Computed values

[MS2] cubic CaIn3 in #221 (remark: doubtful): density of states within about 0.2 eV of the Fermi level = 0.477 states/eV per atom, mean Fermi velocity = 8.332 10⁵ m/s
[DFT-HSE06] HfCuSi in P63/mmc: density of states within about 0.2 eV of the Fermi level = 0.277 states/eV per atom
[DFT-r2SCAN] tetragonal Ca2Cd3Ga4Ni in #115, constrained to the Ca2NiAu3Ga4 lattice (remark: doubtful): density of states within about 0.2 eV of the Fermi level = 0.473 states/eV per atom
[DFT-PBEsol] tetragonal Co2GaMn4Si in #115 (remark: doubtful): density of states within about 0.2 eV of the Fermi level = 0.524 states/eV per atom, spin polarisation near the Fermi level = 93.83 %, largest spin moment on one atom = 2.616 μB
[LAK] Mg2ZrMoN4 in P2/m: density of states within about 0.2 eV of the Fermi level = 0.418 states/eV per atom
[r²SCAN+D3(BJ)] Ti3S4Te2 in C2/m, on the lattice of Hf3S4Te2 (remark: doubtful: the average over energy may be far from the value at the Fermi level itself, and can even change the other way): density of states within about 0.2 eV of the Fermi level = 0.355 states/eV per atom
[WC] D022 Pd3Ta in #139: density of states within about 0.2 eV of the Fermi level = 0.365 states/eV per atom, mean Fermi velocity = 5.227 10⁵ m/s
[r²SCAN+D3(BJ)] monoclinic Hf2S2Se4Ta in #8: density of states within about 0.2 eV of the Fermi level = 0.402 states/eV per atom, shear modulus (Hill average) = 27.30 GPa, Young's modulus (Hill average) = 66.20 GPa, Poisson's ratio (Hill average) = 0.213
[DFT-r2SCAN] Sc4ZrNi5 in P4/mmm, +3% shear strain between [001] and [100]: density of states within about 0.2 eV of the Fermi level = 0.750 states/eV per atom, energy relative to the unstrained cell = 2.322 meV/atom, shear stress = 1.514 GPa
[r²SCAN+SOC] rhombohedral AgCu2Sb4 in #166 (remark: doubtful): density of states within about 0.2 eV of the Fermi level = 0.478 states/eV per atom
[HSE12s] hexagonal Al3Hf3Pd2 in #189, -3% strain applied along the [1-100] axis: density of states within about 0.2 eV of the Fermi level = 0.445 states/eV per atom, energy relative to the unstrained cell = 5.911 meV/atom, uniaxial stress, positive in tension = -3.469 GPa
[DFT-r2SCAN] MoNi4 in I4/m, -1.5% uniaxial strain along [110]: density of states within about 0.2 eV of the Fermi level = 0.989 states/eV per atom, energy relative to the unstrained cell = 1.898 meV/atom, uniaxial stress, positive in tension = -3.275 GPa
[r²SCAN+rVV10] rhombohedral CdHg3S3Se in #160: density of states within about 0.2 eV of the Fermi level = 0.412 states/eV per atom
[DFT-PBEsol] RuCoIr6 in P4/mmm, at 10 GPa: density of states within about 0.2 eV of the Fermi level = 1.075 states/eV per atom
[DFT-HSE06] cubic CoRu2Si in #216, constrained to the Fe2CoSi lattice: density of states within about 0.2 eV of the Fermi level = 0.393 states/eV per atom, spin polarisation near the Fermi level = -1.02 %, largest spin moment on one atom = 1.821 μB
[rMS-RPBEl] tetragonal Al3Ni2 in #139: density of states within about 0.2 eV of the Fermi level = 0.265 states/eV per atom
[DFT-r2SCAN] orthorhombic AgCo2NiRu2 in #38: density of states within about 0.2 eV of the Fermi level = 0.972 states/eV per atom, spin polarisation near the Fermi level = 19.33 %, largest spin moment on one atom = 1.939 μB
[DFT-PBEsol] ZrSi2 in Cmcm, at 15 GPa: density of states within about 0.2 eV of the Fermi level = 0.185 states/eV per atom
[DFT-PBEsol] orthorhombic CaIn2Ir in #63: density of states within about 0.2 eV of the Fermi level = 0.454 states/eV per atom
[DFT-r2SCAN] trigonal CV2 in #164: density of states within about 0.2 eV of the Fermi level = 0.417 states/eV per atom, shear modulus (Hill average) = 118.5 GPa, Young's modulus (Hill average) = 304.8 GPa, elastic constant C11 = 466.6 GPa, elastic constant C12 = 146.5 GPa, elastic constant C13 = 107.8 GPa
[DFT-PBEsol] trigonal Al4NiRh in #156 (remark: doubtful): density of states within about 0.2 eV of the Fermi level = 0.436 states/eV per atom
[DFT-PBEsol] TiV3C3 in R3m, -3% biaxial strain in the (0001) plane: density of states within about 0.2 eV of the Fermi level = 0.557 states/eV per atom, energy relative to the unstrained cell = 24.46 meV/atom, mean in-plane stress, positive in tension = -14.04 GPa
[DFT-PBEsol] tetragonal AlCo4Ta3 in #123: density of states within about 0.2 eV of the Fermi level = 0.677 states/eV per atom
[r²SCAN+SOC] TaVGe in Imma, -2.4% uniaxial strain along [100]: density of states within about 0.2 eV of the Fermi level = 0.657 states/eV per atom, energy relative to the unstrained cell = 6.854 meV/atom, uniaxial stress, positive in tension = -6.028 GPa
[r²SCAN+SOC] L12 Fe3Ga in #221, -1.5% strain applied along the [111] axis: density of states within about 0.2 eV of the Fermi level = 0.374 states/eV per atom, largest spin moment on one atom = 2.504 μB, largest orbital moment on one atom, in size = 0.045 μB; vs experiment: unstrained Fe3Ga (Fm-3m): ordered moment = 2.18 μB (for Fe, 298 K, site D)
[DFT-r2SCAN] tetragonal F6PbW in #87: density of states within about 0.2 eV of the Fermi level = 1.953 states/eV per atom
[DFT (LDA)] monoclinic MoSe3TeTi in #8: density of states within about 0.2 eV of the Fermi level = 0.701 states/eV per atom
[r²SCAN+rVV10] monoclinic Ir2NiSe4 in #12, -1.6% strain applied along the [001] axis: density of states within about 0.2 eV of the Fermi level = 0.690 states/eV per atom
[WC] cubic Ag3Hf in #221, constrained to the VAg3 lattice: density of states within about 0.2 eV of the Fermi level = 1.169 states/eV per atom, mean Fermi velocity = 3.244 10⁵ m/s
[DFT-PBEsol] TaNbC2 in P-3m1, at 16 GPa (remark: doubtful): density of states within about 0.2 eV of the Fermi level = 0.455 states/eV per atom
[DFT-r2SCAN] rhombohedral Al4CaGe2Pt in #166: density of states within about 0.2 eV of the Fermi level = 0.303 states/eV per atom
[DFT-HSE06] tetragonal HfIn4TiZr4 in #83: density of states within about 0.2 eV of the Fermi level = 0.510 states/eV per atom, spin polarisation near the Fermi level = -7.68 %, largest spin moment on one atom = 1.628 μB